Calculated properties

NiPSe3 (R-3, no. 148), 2D form, 1 layer thick / rev-vdW-DF2 (remark: not the ground state) / net magnetization 0.19 μB/atom
Ca2ZrSnN4 (P2/m), neutral Ca vacancy (site 1 of 2), 32-atom cell, from the pure elements / DFT-PBEsol / energy of formation 5.89 eV
SrH2S2 (P-3m1, no. 164), neutral hydrogen vacancy defect, 45-atom host supercell, chemical potentials taken from the elemental phases / rVV10 / energy of formation 1.58 eV
Sc2Cu2Zn (P4/mbm, no. 127) / MACE-MPA-0 (machine-learned potential) / elastic stiffness constant C44 39.50 GPa / Poisson's ratio (Hill) 0.330 / polycrystalline P-wave velocity 4.444 km/s / shear sound speed (polycrystalline) 2.238 km/s / Debye temperature from elastic constants 289.1 K
La5Al2Sn (I4/mcm), neutral La vacancy (14-fold site), 32-atom cell, from the pure elements / BEEF-vdW (remark: doubtful: it includes the strain energy of another functional's geometry) / energy of formation 1.98 eV
Pd4BiAs3 (Imm2), (010) surface, 12.0 Å film / DFT (r2SCAN) / DOS near EF (about ±0.2 eV) 0.510 states/eV per atom
SrAu3In3 (Pmmn), neutral B interstitial, 28-atom cell / SCAN+rVV10 / DOS near EF (about ±0.4 eV) 0.322 states/eV per atom
(100) Ta3Al2 surface (P4/mbm, no. 127), thickness t = 17.3 Å / DFT (r2SCAN) / work function Φ 4.31 eV
CaMg5P4 (P-3m1, no. 164), neutral phosphorus vacancy defect (next to 3 Ca and 4 Mg), 40-atom host supercell, chemical potentials taken from the elemental phases / DFT-PBEsol / energy of formation 3.56 eV
In2Ga4AlAs7 (R3m, no. 160) / HSEsol / calculated width of the largest electronic gap close to EF 0.610 eV / calculated HOMO-LUMO gap 0.610 eV
ScIn3Al4N8 (C2, no. 5), substitutional oxygen on the nitrogen site (site 1 of 4), 1 out of 16 / DFT (r2SCAN) / unit-cell edge length a 6.665 angstrom / length of lattice vector b 9.131 angstrom / c-axis length 6.672 angstrom / average distance from the dopant site to its 2 nearest neighbors 1.866 angstrom / relative change in volume per atom 0.654 %
ordered Ge0.5Si0.5O2 (P2_1/c, no. 14) / DFT-PBEsol / calculated energy gap 2.85 eV
Ba2P7Br (P2_1/m, no. 11), neutral phosphorus interstitial, 40-atom host supercell, chemical potentials taken from the elemental phases / DFT-PBEsol / energy of formation 1.61 eV
Sc3Ga4Ge2 (P-62m, no. 189) / DFT-PBEsol / elastic stiffness constant C33 143.0 GPa / elastic stiffness constant C44 46.74 GPa / Poisson's ratio (Hill) 0.290 / polycrystalline P-wave velocity 4.955 km/s / shear sound speed (polycrystalline) 2.694 km/s / Debye temperature from elastic constants 345.0 K
Au4FBr3 (Cmm2, no. 35), substitutional platinum on the gold site (next to 2 Br), 1 out of 16 / r²SCAN+D3(BJ) (remark: doubtful: the moment doesn't fit the electron count, so bands are partly filled on this k-mesh) / total spin moment ms of the cell 0.778 μ_B / largest atomic spin magnetic moment 0.283 μ_B
(110) GaGe2Bi surface (I-42d, no. 122), thickness t = 8.5 Å / DFT-PBEsol / work function Φ 4.29 eV
Be2PN3 (Cmc2_1, no. 36), substitutional selenium on the nitrogen site (next to 3 Be and 1 P), 1 out of 18 / r²SCAN+D3(BJ)-ATM / substitution energy 6.97 eV
BaMg2Au, (001) film, about 13 Å thick (on the ordered crystal's own axes), with In for the outermost Mg / HSEsol / calculated energy gap 0.00 eV
W2TiSiC4 (P3m1), (11-20) surface, 6.4 Å film / DFT-PBEsol (remark: doubtful: the cells may differ in a second way, such as a distortion that only some of them made, so their differences needn't come from the stated change) / work function Φ 4.57 eV
VPdTe4 (Cm), sheet, 2 layers / HSE03 / largest atomic spin magnetic moment 1.647 μ_B
W5MoIr5Cu (Pm, no. 6), neutral tungsten vacancy defect (site 1 of 5), 24-atom host supercell, chemical potentials taken from the elemental phases / DFT (r2SCAN) / energy of formation 3.16 eV
(101) VPt surface (P4/mmm, no. 123), thickness t = 15.4 Å / DFT (r2SCAN) / DOS near EF (about ±0.2 eV) 0.860 states/eV per atom
(11-20) NiAs-type ScTe surface, thickness t = 18.2 Å / WC / DOS near EF (about ±0.2 eV) 0.816 states/eV per atom
MoV3S8 (P1, no. 1), substitutional arsenic on the sulfur site (site 5 of 8), 1 out of 16 / HSE06+D3(BJ) / total spin moment ms of the cell 6.577 μ_B / largest atomic spin magnetic moment 1.212 μ_B